fluorite-type SiO2; MACE-MPA-0+D3(BJ) (machine-learned potential); structural energy difference relative to the P41212 form 1040 meV atom⁻¹